With MACE-MPA-0 (machine-learned potential), we obtain for RbSnP (R3m) an elastic constant C44 of 18.25 GPa, a Poisson's ratio (Hill average) of 0.241, a longitudinal speed of sound in a polycrystal of 3.724 km/s, a transverse speed of sound in a polycrystal of 2.176 km/s and an elastic Debye temperature of 228.8 K.
With CAM-B3LYP, we obtain for monoclinic Bi2InSbSe6 (Pm) a volume of 32.0 Å³ per atom.
With r2SCAN, we obtain for rhombohedral Li2TlAsI6 (R-3) a volume of 38.0 Å³ per atom.
Calculations on hexagonal K4Na2PSb (P-6m2) with HISS yield an elastic Debye temperature of 227.3 K.
With HSE06, we obtain for KLaS2 (R-3m) (+3% uniaxial strain along [1-100]) a computed smallest direct gap of 3.818 eV, an energy relative to the unstrained cell of 5.835 meV/atom and a uniaxial stress, positive in tension of 2.145 GPa.
With revTPSS, we obtain for MgTi2Pt2 (Immm) (on the lattice of MgSc2Pt2) a magnetic moment of 0.20 μB per atom.
Calculations on tetragonal K2SrSnTe4 (I-42m) (-0.75% uniaxial strain parallel to [100]) with PBEsol (remark: doubtful) yield a static dielectric constant of 11.8.
With DD-r2SCANH, we obtain for tetragonal AgGaS2 (-4.5% biaxial strain parallel to (001), zero out-of-plane strain) a computed band gap of 2.89 eV. Measurements on unstrained AgGaS2 (I-42d) find a band gap of 2.64 eV (300 K, direct, absorption).
With PET-OMat-S (machine-learned potential), we obtain for LaGaTe2 (Pmc21) a bulk modulus of 46 GPa.
With PBEsol, we obtain for tetragonal Sr3PbSe4 (P4/mmm) (-1% biaxial strain parallel to (001)) a computed band gap of 1.13 eV.
Calculations on HfSn3O8 (Pm) (on the lattice of HfTi3O8) with LDA yield a computed smallest direct gap of 2.328 eV.
With PET-MAD-S 1.6 (machine-learned potential), we obtain for tetragonal Sr3Al2O6 (I4/mmm) (6 GPa) a volume of 12.3 Å³ per atom.
Calculations on hexagonal TiNiP (P63/mmc) with PBEsol yield a density of states within about 0.2 eV of the Fermi level of 0.717 states/eV per atom, a shear modulus (Hill average) of 82.84 GPa, a Young's modulus (Hill average) of 216.1 GPa, an elastic constant C11 of 357.7 GPa, an elastic constant C12 of 195.8 GPa and an elastic constant C13 of 114.8 GPa.
Calculations on monoclinic AgSn2Bi3 (Cc) with r2SCAN (remark: doubtful: it includes the strain energy of another functional's geometry) yield a formation energy of 0.14 eV per atom.
With r2SCAN+SOC, we obtain for tetragonal BaSrCa2Zn (P4/mmm) a formation energy of -0.03 eV per atom.
Calculations on orthorhombic InAlAsSb (Pmm2) (+1.2% uniaxial strain parallel to [010]) with r2SCAN yield a longest distance from As to its first shell of neighbours of 2.668 Å and a mean transverse strain of -0.328 %.
With HSE06, we obtain for trigonal AlBN2 (P3m1) (5 GPa) a computed band gap of 5.58 eV.
With HISS, we obtain for orthorhombic HfNi5 (Cmmm) (-3% biaxial strain parallel to (100)) a density of states within about 0.2 eV of the Fermi level of 0.304 states/eV per atom, an energy relative to the unstrained cell of 20.62 meV/atom and a mean in-plane stress, positive in tension of -9.934 GPa.
With HSE06, we obtain for rhombohedral Na2SiTeO6 (R3) (remark: doubtful) a hole mass (harmonic mean over directions) of 5.672 m_e.
Calculations on B11 TiAu (P4/nmm) with PET-OMat-S (machine-learned potential) (remark: without LO-TO splitting) yield a highest zone-center phonon of 276 cm⁻¹.
Calculations on rhombohedral CuAgS2C2O6F6 (R3) with optPBE-vdW yield a volume of 13.6 Å³ per atom.
With PBEsol, we obtain for monoclinic Ag2Ga2GeO6 (C2/m) (6 GPa) a longest distance from Ga to its first shell of neighbours of 1.990 Å and a change in volume of -5.221 %.
Calculations on tetragonal Hf7Ir (I4/mmm) with r2SCAN yield a formation energy of -0.12 eV per atom.
With LDA, we obtain for monoclinic InGa2BSb4 (Pm) a density of states within about 0.2 eV of the Fermi level of 0.064 states/eV per atom.